| formula | case | theory | remark | result |
|---|---|---|---|---|
| dissociation step *CCCC → *CCC + *C on the (321) facet of Mo | - | r2SCAN+rVV10//rev-vdW-DF2 | not checked against measurements | ΔE_rxn (species adsorbed separately) -0.30 eV |
| clean Ru(0001) surface | reaction AlCl3 → AlCl2* + Cl*, simulation cell cross-section 1.01 nm² | rev-vdW-DF2//r2SCAN+rVV10 | not checked against measurements | final-state energy with products adsorbed, relative to reactants at infinite separation -2.56 eV |